Simulation summary

When orthorhombic Ti12CuSn3 (space group Pmmm, No. 47) is calculated with r²SCAN, the states at the Fermi level per eV per atom of its element (Ti 3d) is 1.12, the states at the Fermi level per eV per atom of its element (Cu 3d) is 0.10, the states at the Fermi level per eV per atom of its element (Sn 5s) is 0.018 and the states at the Fermi level per eV per atom of its element (Sn 5p) is 0.20.
We ran r²SCAN+U on trigonal LiMnTiF6 (space group P321, No. 150) and found that its gap slope with pressure is -7.1 meV/GPa, its calculated gap slope with log volume is 0.57 eV, its calculated least direct gap slope with log volume is 0.56 eV, its log moment slope with log volume is 0.04 and its hydrostatic bulk modulus is 81.5 GPa.